Simulation summary

Crystal  Space group  Case  Theory  Remark  Result
hexagonal Ta2Nb4CN5  P-6m2  neutral interstitial N, periodic cell with 48 atoms  PBEsol  -  density of states within about 0.4 eV of the Fermi level 0.197 states/eV per atom
triclinic MgCd2HgSeTe3  P1  -  PET-MAD-S 1.6+D3(BJ) (machine-learned potential)  -  volume 32.7 Å³/atom
monoclinic Mg2Ga2AlVS6Se2  Cm  -  rSCAN  -  net magnetic moment 0.14 μB/atom
SrSiAs2O8  -  (100)-oriented film, roughly 12 angstroms thick, using the ordered phase's crystallographic axes, outermost oxygen atoms replaced by selenium  PBEsol  -  mean distance to the nearest neighbour 1.815 Å; height between the outermost atoms 12.63 Å; distance from a replaced site to the nearest atom of the rest of the film 2.445 Å
Hf3Pt2PdZnIn2  Cm  neutral Pd-on-Hf antisite (6-fold site), 27-atom cell, from the pure elements  PBEsol  doubtful: it relaxed to a cell whose proportions differ from the given one's by over 8%  formation energy 1.54 eV
tetragonal AgCu9  P4/mmm  (101) face, 5.1 Å slab  PBEsol  -  surface energy 1.76 J/m2
Ba2ZnNAs  P21/m  -  PET-OMAD-S (machine-learned potential)  -  formation energy -0.78 eV/atom
SiN2  Pa-3  -  HSE06  -  volume 7.2 Å³/atom
monoclinic Hf3MoC2N2  C2  -  PBEsol  -  volume 11.4 Å³/atom
triclinic AgBSe2  P-1  -  HSE06+D3  -  volume 25.0 Å³/atom
tetragonal Zr8Au  I4/mmm  (001) face, 8.4 Å slab  HSE06  -  work function 3.54 eV
hexagonal Ti3Ir3SiGe2  P-62m  -  PET-MAD-S 1.6 (machine-learned potential)  doubtful: the cell and its end members may not have kept one structure  energy of mixing from TiIrGe and TiIrSi in the P-62m structure -25.91 meV/atom
CsCl-type CsH  -  (110) face, 15.8 Å slab  HSE06  doubtful: the cell, or its vacuum, may be too small for this result  electron affinity 0.64 eV
Hf6PdIn2  P-62m  neutral Hf-on-In antisite, 27-atom cell, from the pure elements  PET-OMat-S (machine-learned potential)  -  formation energy 0.54 eV
monoclinic Mg3La2Pd2  C2/m  -  HSE06  doubtful: it includes the strain energy of another functional's geometry  formation energy -0.66 eV/atom
orthorhombic W3RhB3  Cmcm  neutral interstitial B, periodic cell with 42 atoms  PBEsol  -  density of states within about 0.4 eV of the Fermi level 0.391 states/eV per atom
rhombohedral Ba2SrZn2Ga2  R-3m  neutral Ba-on-Sr antisite defect, relative to the pure elements, supercell of 28 atoms  r²SCAN  -  formation energy 0.23 eV
Ta2V3Cu  R-3m  -  r²SCAN  -  volume 14.6 Å³/atom
orthorhombic MnNiZn3Cd3  Amm2  -  r²SCAN  -  calculated band gap 0.00 eV
tetragonal La4SbSe3  I4/mmm  Bi replacing Sb, on 1 of 5 sublattice sites  r2SCAN+SOC  -  density of states within about 0.4 eV of the Fermi level 0.561 states/eV per atom
tetragonal Ba2TlNbO6  I4/m  Hg replacing Tl, on 1 of 4 sublattice sites  r²SCAN  -  substitution energy 2.25 eV
PdNi2P  -  (010) film, about 8 Å thick (on the ordered crystal's own axes)  PBEsol  -  work function 4.84 eV
tetragonal Mg3Ag4Al  I4/mmm  Au replacing Mg (14-fold site), 6.67% Au substitution  r²SCAN  -  density of states within about 0.4 eV of the Fermi level 0.235 states/eV per atom
monoclinic LiSbS  P21/m  -  r²SCAN  -  volume 23.5 Å³/atom
Hg2Zn8S2Te7Se  C2  -  HSE06  -  calculated band gap 1.39 eV
tetragonal Rb2AgAuH6  I4/mmm  (100) face, 8.7 Å slab  MS-PBEl  -  calculated band gap 2.95 eV
tetragonal LaZrPd2  P4/mmm  -  PET-OMat-S (machine-learned potential)  -  lowest optical phonon at the zone centre (negative if imaginary) 52.23 cm⁻¹
triclinic Na3LiWO5  P-1  neutral O-site vacancy (site 4 of 5), periodic cell with 40 atoms  DD-PBE0  -  calculated gap between filled and empty levels 3.429 eV
orthorhombic GaAl6P4As3  Imm2  neutral Ga-on-P antisite defect (site 2 of 2), periodic cell with 28 atoms  r²SCAN  doubtful: the moment doesn't fit the electron count, so bands are partly filled on this k-mesh  net spin moment of the cell 1.833 μB; largest spin moment on one atom 0.325 μB
monoclinic RbCdSbBr2Cl4  C2  -  HSE06+BSE  -  binding energy of the lowest direct exciton 1.011 eV; energy of the lowest bright exciton 3.135 eV; refractive index at 589 nm with excitons 2.165
Hf6Fe5Rh  C2/m  Zr substituting for Hf (next to 6 Fe, 6 Hf and 2 Rh), 1 in 12  r²SCAN  -  density of states within about 0.4 eV of the Fermi level 0.496 states/eV per atom; spin polarisation near the Fermi level 39.04 %; net spin moment of the cell 2.955 μB; largest spin moment on one atom 0.939 μB
tetragonal Fe5Pt4Pd  P4/mmm  (110) face, 3.8 Å slab  EAM (force field)  -  surface energy 2.54 J/m2